First-principles data

gas-phase dissociative electron attachment e⁻ + InH2(OMe) → InH2⁻ + OCH3 by ωB97M-V//ωB97X-D3(BJ) (remark: not checked against measurements) -> thermochemical threshold energy at 0 K 1.93 eV
electron-induced heterolytic cleavage C2H3 → C2H2⁺ + H⁻ in the gas phase, parent molecule: vinyl radical by r²SCAN-D4//ωB97X-D3(BJ) (remark: not checked against measurements) -> thermochemical threshold energy at 0 K 12.24 eV
the gas-phase dissociative ionization e⁻ + SiCl3(OSiMe3) → SiCl3⁺ + OSiMe3 + 2 e⁻ by ωB97M-V//ωB97X-D3(BJ) (remark: not checked against measurements) -> thermochemical threshold energy at 0 K 13.67 eV
gas-phase dissociative ionization e⁻ + TiCl3(NEt2) → TiCl2(NEt2) + Cl⁺ + 2 e⁻ by ωB97M-V//ωB97X-D3(BJ) (remark: not checked against measurements) -> thermochemical threshold energy at 0 K 16.98 eV
appearance of H⁺ from gaseous SiHClI under electron impact (co-products: SiClI + 2 e⁻) by ωB97M-V//ωB97X-D3(BJ) (remark: not checked against measurements) -> thermochemical threshold energy at 0 K 15.38 eV
gas-phase dissociative electron attachment e⁻ + SnMe3Br → SnMe2Br + CH3⁻ by PBE0-D3(BJ)//ωB97X-D3(BJ) (remark: not checked against measurements) -> thermochemical threshold energy at 0 K 2.90 eV
the gas-phase dissociative ionization e⁻ + SiHFClI → SiHClI + F⁺ + 2 e⁻ by B2GP-PLYP-D3(BJ)//ωB97X-D3(BJ) (remark: not checked against measurements) -> thermochemical threshold energy at 0 K 23.77 eV
the gas-phase ion-pair formation e⁻ + NbOF2 → NbF2⁺ + O⁻ + e⁻ by B2GP-PLYP-D3(BJ)//ωB97X-D3(BJ) (remark: not checked against measurements) -> thermochemical threshold energy at 0 K 14.09 eV